Simulation summary

crystal	system	theory	remark	peak total electron-impact ionization cross section [Å²]	electron energy at the peak of the ionization cross section [eV]
gaseous BH(OH)2	name: dihydroxyborane	binary-encounter-Bethe (BEB) theory on Hartree-Fock orbitals with an ωB97M-V threshold	not checked against measurements	5.54	91
gaseous TaCl4(NHtBu)	name: (tert-butylamido)tetrachlorotantalum	binary-encounter-Bethe (BEB) theory on Hartree-Fock orbitals with an ωB97M-V threshold	not checked against measurements; Hartree-Fock's electronic state may differ from DFT's	27.5	75
gaseous GeHI	name: iodogermylene	binary-encounter-Bethe (BEB) theory on Hartree-Fock orbitals with an ωB97M-V threshold	not checked against measurements	9.89	51
gaseous SeOF3	name: trifluorooxoselenium	binary-encounter-Bethe (BEB) theory on Hartree-Fock orbitals with an ωB97M-V threshold	not checked against measurements	6.63	115
gaseous Mo(OAc)3	name: tris(acetato)molybdenum	binary-encounter-Bethe (BEB) theory on Hartree-Fock orbitals with an ωB97M-V threshold	not checked against measurements; Hartree-Fock's electronic state may differ from DFT's	24.0	92
gaseous SnFBr	name: bromofluorotin	binary-encounter-Bethe (BEB) theory on Hartree-Fock orbitals with an ωB97M-V threshold	not checked against measurements	8.45	66
gaseous Ir(CO)(PF3)	name: carbonyl(trifluorophosphine)iridium	binary-encounter-Bethe (BEB) theory on Hartree-Fock orbitals with an ωB97M-V threshold	not checked against measurements; Hartree-Fock's electronic state may differ from DFT's	13.4	92
gaseous NiF(dmap)	name: (1-dimethylamino-2-propoxo)fluoronickel	binary-encounter-Bethe (BEB) theory on Hartree-Fock orbitals with an ωB97M-V threshold	not checked against measurements; its ionization threshold is unsure; Hartree-Fock's electronic state may differ from DFT's	18.6	94
gaseous GeFBr	name: bromofluorogermylene	binary-encounter-Bethe (BEB) theory on Hartree-Fock orbitals with an ωB97M-V threshold	not checked against measurements	7.85	69
gaseous InOI	name: iodooxoindium	binary-encounter-Bethe (BEB) theory on Hartree-Fock orbitals with an ωB97M-V threshold	not checked against measurements	10.6	71
gaseous BrF	name: bromine monofluoride	binary-encounter-Bethe (BEB) theory on Hartree-Fock orbitals with an ωB97M-V threshold	not checked against measurements	4.71	80
gaseous Ru(MeCp)(dmpd)	name: (2,4-dimethylpentadienyl)(methylcyclopentadienyl)ruthenium	binary-encounter-Bethe (BEB) theory on Hartree-Fock orbitals with an ωB97M-V threshold	not checked against measurements; Hartree-Fock's electronic state may differ from DFT's	36.0	74
gaseous RhCp(NH3)	name: ammine(cyclopentadienyl)rhodium	binary-encounter-Bethe (BEB) theory on Hartree-Fock orbitals with an ωB97M-V threshold	not checked against measurements; Hartree-Fock's electronic state may differ from DFT's	21.4	72
gaseous ScCl3(NH3)	name: amminetrichloroscandium	binary-encounter-Bethe (BEB) theory on Hartree-Fock orbitals with an ωB97M-V threshold	not checked against measurements; Hartree-Fock's electronic state may differ from DFT's	15.2	72
gaseous AsOCl	name: chlorooxoarsenic	binary-encounter-Bethe (BEB) theory on Hartree-Fock orbitals with an ωB97M-V threshold	not checked against measurements	7.54	76
gaseous FeH2(CO)4	name: tetracarbonyldihydridoiron	binary-encounter-Bethe (BEB) theory on Hartree-Fock orbitals with an ωB97M-V threshold	not checked against measurements; Hartree-Fock's electronic state may differ from DFT's	13.6	100
gaseous HfO2	name: hafnium dioxide	binary-encounter-Bethe (BEB) theory on Hartree-Fock orbitals with an ωB97M-V threshold	not checked against measurements; Hartree-Fock's electronic state may differ from DFT's	8.10	81
gaseous WI3	name: tungsten triiodide	binary-encounter-Bethe (BEB) theory on Hartree-Fock orbitals with an ωB97M-V threshold	not checked against measurements; Hartree-Fock's electronic state may differ from DFT's	20.0	56
gaseous B(NH2)3	name: triaminoborane	binary-encounter-Bethe (BEB) theory on Hartree-Fock orbitals with an ωB97M-V threshold	not checked against measurements	9.76	78
gaseous ScCl2(NHMe)	name: dichloro(methylamido)scandium	binary-encounter-Bethe (BEB) theory on Hartree-Fock orbitals with an ωB97M-V threshold	not checked against measurements; Hartree-Fock's electronic state may differ from DFT's	14.5	72
gaseous SiMe3(iBu)	name: isobutyltrimethylsilane	binary-encounter-Bethe (BEB) theory on Hartree-Fock orbitals with an ωB97M-V threshold	not checked against measurements	22.6	73
gaseous WPhF5	name: pentafluoro(phenyl)tungsten	binary-encounter-Bethe (BEB) theory on Hartree-Fock orbitals with an ωB97M-V threshold	not checked against measurements; Hartree-Fock's electronic state may differ from DFT's	18.8	96
gaseous CoS2	name: cobalt disulfide	binary-encounter-Bethe (BEB) theory on Hartree-Fock orbitals with an ωB97M-V threshold	not checked against measurements; Hartree-Fock's electronic state may differ from DFT's; a ground state's spin is unsure	10.3	63
gaseous VI4	name: vanadium tetraiodide	binary-encounter-Bethe (BEB) theory on Hartree-Fock orbitals with an ωB97M-V threshold	not checked against measurements; its ionization threshold is unsure; Hartree-Fock's electronic state may differ from DFT's	23.0	56
gaseous GaI3	name: gallium triiodide	binary-encounter-Bethe (BEB) theory on Hartree-Fock orbitals with an ωB97M-V threshold	not checked against measurements	17.7	56
gaseous Mg(iPr-amd)	name: (N,N'-diisopropylacetamidinato)magnesium	binary-encounter-Bethe (BEB) theory on Hartree-Fock orbitals with an ωB97M-V threshold	not checked against measurements	27.1	72
gaseous GaCl2(NMe3)	name: dichloro(trimethylamine)gallium	binary-encounter-Bethe (BEB) theory on Hartree-Fock orbitals with an ωB97M-V threshold	not checked against measurements	19.0	74
gaseous NiOF	name: fluorooxonickel	binary-encounter-Bethe (BEB) theory on Hartree-Fock orbitals with an ωB97M-V threshold	not checked against measurements; its ionization threshold is unsure; Hartree-Fock's electronic state may differ from DFT's	4.89	123
gaseous GeEt2	name: diethylgermanium	binary-encounter-Bethe (BEB) theory on Hartree-Fock orbitals with an ωB97M-V threshold	not checked against measurements	15.3	67
gaseous IrMeF	name: fluoro(methyl)iridium	binary-encounter-Bethe (BEB) theory on Hartree-Fock orbitals with an ωB97M-V threshold	not checked against measurements; Hartree-Fock's electronic state may differ from DFT's; a ground state's spin is unsure	9.51	84
gaseous BMe(OH2)	name: aqua(methyl)boron	binary-encounter-Bethe (BEB) theory on Hartree-Fock orbitals with an ωB97M-V threshold	not checked against measurements	7.37	76
gaseous NiHCl	name: chlorohydridonickel	binary-encounter-Bethe (BEB) theory on Hartree-Fock orbitals with an ωB97M-V threshold	not checked against measurements; Hartree-Fock's electronic state may differ from DFT's	6.61	73